compound, space group, functional, result
GaAg3La2, No. 25, r2SCAN, volume-normalized absorption cross section of a small nanosphere in water (400–700 nm) 28 μm²/μm³; volume-normalized absorption cross section of a small nanosphere in water (700–1350 nm) 5.6 μm²/μm³
Re2HgO8, No. 147, r²SCAN+rVV10, heat of formation -1.5 eV/atom
Cs3Sr(BO3)2, P-3m1, r2SCAN, magnitude of e²qQ/h at the B site 2.59 MHz; highest pure quadrupole resonance frequency of boron 1.30 MHz; electric field gradient V_zz at O 2.74 ×10²¹ V/m²; η_Q(O) 0.17; magnitude of e²qQ/h at the O site 1.69 MHz; highest pure quadrupole resonance frequency of oxygen 0.505 MHz
BaNpO2(PO4)·H2O, P21/c, r²SCAN+U, μ_0M 0.074 T
C6H5N3OS, No. 4, r²SCAN+rVV10, "m*_h,b 5.2 m₀; m_h* (25° from a*) 14 m₀"
MgNbCoIr, F-43m, r2SCAN, R at λ = 450 nm 58 %; R at λ = 550 nm 52 %; R at λ = 633 nm 51 %; R at λ = 650 nm 51 %
Ag2LiAsS4, No. 121, r2SCAN, volume per atom 22 A^3/atom
Sc4Sr, No. 139, r2SCAN, heat of formation 0.2 eV/atom
Mn5Zr2B4, No. 69, r2SCAN, volume per atom 12 A^3/atom
C14H12InN5O8, No. 41, r²SCAN+rVV10, mean Bader atomic volume of indium 12.0 Å³; mean Bader atomic volume of carbon 8.6 Å³; mean Bader atomic volume of oxygen 16.9 Å³; mean Bader atomic volume of nitrogen 12.0 Å³; mean Bader atomic volume of hydrogen 5.6 Å³
PtCs2H4F10, No. 14, r2SCAN, calculated E_gap 3.2 eV
MgMo2O7 (magnesium dimolybdate), No. 14, r2SCAN, electron effective mass along [100] 1.5 m₀; electron effective mass along [010] 9.6 m₀; electron effective mass perpendicular to the ab plane 10 m₀